Computed values

- amorphous Al2O3 with 7.2 OH per nm², inhibitor layer of trichloro(propyl)silane (bound by Si(nPr)Cl3 + H* → SiC3H7Cl2* + HCl), 1.11 nm² cell, 0.9 molecules per nm²: r2SCAN+rVV10 (remark: one patch of a glass that a learned potential made; the slab has a lower form) van der Waals footprint of the molecules as a fraction of the surface area 0.35, largest gap diameter 6.6 Å, mean vertical distance from the surface to the molecules' topmost atoms 3.4 Å
- dehydrated amorphous SiO2 with 1.4 free OH groups per nm² and strained, exposed Si atoms, full inhibitor layer of aniline (bound by aniline → C6H6N* + H*, opening a bond of the surface), 1.4 molecules per nm² in a 1.45 nm² surface cell: r2SCAN+rVV10 (remark: one more molecule would fit; one patch of a glass that a learned potential made; sensitive to the site; the slab has a lower form) van der Waals footprint of the molecules as a fraction of the surface area 0.47, largest gap diameter 5.3 Å, mean vertical distance from the surface to the molecules' topmost atoms 2.9 Å
- a-HfO2 with an OH site density of 6.7 sites/nm², inhibitor layer of acetylacetone (enol) (bound by Hacac + OH* → C5H7O2* + H2O), 0.8 molecules per nm² in a 1.19 nm² surface cell: r2SCAN+rVV10 (remark: one patch of a glass that a learned potential made) van der Waals footprint of the molecules as a fraction of the surface area 0.26, largest gap diameter 7.3 Å, mean vertical distance from the surface to the molecules' topmost atoms 4.3 Å
- amorphous MoO3 with 4.1 OH/nm² (model of the native oxide on Mo), inhibitor layer of ethanol (bound by EtOH + OH* → C2H5O* + H2O), 0.7 molecules per nm² in a 1.46 nm² surface cell: r2SCAN+rVV10 (remark: one patch of a glass that a learned potential made) van der Waals footprint of the molecules as a fraction of the surface area 0.12, largest gap diameter 10.1 Å, mean vertical distance from the surface to the molecules' topmost atoms 2.6 Å
- amorphous Si3N4 with 4.3×10¹⁴ cm⁻² NH2 and 4.3×10¹⁴ cm⁻² NH, inhibitor layer of trichloro(propyl)silane (bound by Si(nPr)Cl3 + H* → SiC3H7Cl2* + HCl), 0.9 molecules per nm² in a 1.16 nm² surface cell: r2SCAN+rVV10 (remark: one patch of a glass that a learned potential made; sensitive to the site; the slab has a lower form) van der Waals footprint of the molecules as a fraction of the surface area 0.37, largest gap diameter 6.7 Å, mean vertical distance from the surface to the molecules' topmost atoms 3.8 Å
- clean copper (111) surface, inhibitor layer of hexanethiol (bound by HexSH → C6H13S* + ½ H2), 0.7 molecules per nm² in a 1.48 nm² surface cell: r2SCAN+rVV10 van der Waals footprint of the molecules as a fraction of the surface area 0.29, largest gap diameter 8.1 Å, mean vertical distance from the surface to the molecules' topmost atoms 4.4 Å
- clean tungsten (110) surface, inhibitor layer of trichloro(propyl)silane (bound by Si(nPr)Cl3 → SiC3H7* + 3 Cl*), 0.7 molecules per nm² in a 1.48 nm² surface cell: r2SCAN+rVV10 van der Waals footprint of the molecules as a fraction of the surface area 0.37, largest gap diameter 5.5 Å, mean vertical distance from the surface to the molecules' topmost atoms 5.3 Å
- bare Ru(0001), inhibitor layer of benzotriazole (bound by benzotriazole → C6H5N3*), 1.57 nm² cell, 0.6 molecules per nm²: r2SCAN+rVV10 van der Waals footprint of the molecules as a fraction of the surface area 0.28, largest gap diameter 7.6 Å, mean vertical distance from the surface to the molecules' topmost atoms 2.7 Å
- bare TiN(100) surface, inhibitor layer of (diethylamino)trimethylsilane (bound by SiMe3(NEt2) → SiC7H18N* + ½ H2), 0.6 molecules per nm² in a 1.78 nm² surface cell: r2SCAN+rVV10 (remark: this layer may not form) van der Waals footprint of the molecules as a fraction of the surface area 0.27, largest gap diameter 10.4 Å, mean vertical distance from the surface to the molecules' topmost atoms 5.6 Å
- clean molybdenum (110) surface, inhibitor layer of 1,2,4-triazole (bound by triazole → C2H3N3*), 0.7 molecules per nm² in a 1.54 nm² surface cell: r2SCAN+rVV10 van der Waals footprint of the molecules as a fraction of the surface area 0.18, largest gap diameter 9.2 Å, mean vertical distance from the surface to the molecules' topmost atoms 2.7 Å
- a-TiO2 with an OH site density of 4.1 sites/nm², full inhibitor layer of butylphosphonic acid (bound by BuPO3H2 + OH* → PC4H10O3* + H2O), 3.4 molecules per nm² in a 1.46 nm² surface cell: r2SCAN+rVV10 (remark: one patch of a glass that a learned potential made; some protons have moved) van der Waals footprint of the molecules as a fraction of the surface area 0.94, largest gap diameter 1.8 Å, mean vertical distance from the surface to the molecules' topmost atoms 4.4 Å
- hydroxylated m-ZrO2(-111) surface (4.5 bridging OH/nm²), inhibitor layer of 3-hexyne (bound by hexyne + H* → C6H11*), 0.8 molecules per nm² in a 1.33 nm² surface cell: r2SCAN+rVV10 (remark: sensitive to the site; this layer may not form) van der Waals footprint of the molecules as a fraction of the surface area 0.26, largest gap diameter 7.5 Å, mean vertical distance from the surface to the molecules' topmost atoms 3.9 Å
- amorphous Ta2O5 with 4.7 OH per nm², inhibitor layer of butanethiol (bound by BuSH + OH* → C4H9S* + H2O), 1.27 nm² cell, 0.8 molecules per nm²: r2SCAN+rVV10 (remark: one patch of a glass that a learned potential made; the slab has a lower form) van der Waals footprint of the molecules as a fraction of the surface area 0.28, largest gap diameter 7.4 Å, mean vertical distance from the surface to the molecules' topmost atoms 1.4 Å
- bare NiSi(010), in the setting Pnma, whose b is the shortest axis, inhibitor layer of aniline (bound by aniline → C6H6N* + H*), 1.13 nm² cell, 0.9 molecules per nm²: r2SCAN+rVV10 (remark: the slab has a lower form) van der Waals footprint of the molecules as a fraction of the surface area 0.34, largest gap diameter 7.2 Å, mean vertical distance from the surface to the molecules' topmost atoms 4.4 Å
- bare C54-TiSi2(001), inhibitor layer of pyridine (bound by pyridine → C5H4N* + H*), 1.57 nm² cell, 0.6 molecules per nm²: r2SCAN+rVV10 (remark: the slab has a lower form) van der Waals footprint of the molecules as a fraction of the surface area 0.19, largest gap diameter 10.8 Å, mean vertical distance from the surface to the molecules' topmost atoms 4.3 Å
- (OH + H)/Si(100)-(2×1) (1 OH and 1 H per dimer, all OH on the same side of the row), inhibitor layer of butanethiol (bound by BuSH + OH* → C4H9S* + H2O), 0.8 molecules per nm² in a 1.18 nm² surface cell: r2SCAN+rVV10 (remark: this layer may not form) van der Waals footprint of the molecules as a fraction of the surface area 0.28, largest gap diameter 8.6 Å, mean vertical distance from the surface to the molecules' topmost atoms 3.8 Å
- bare RuO2(110) surface, inhibitor layer of aniline (bound by aniline → C6H6N* + H*), 0.9 molecules per nm² in a 1.18 nm² surface cell: r2SCAN+rVV10 (remark: another form of the layer is likelier) van der Waals footprint of the molecules as a fraction of the surface area 0.33, largest gap diameter 6.6 Å, mean vertical distance from the surface to the molecules' topmost atoms 3.5 Å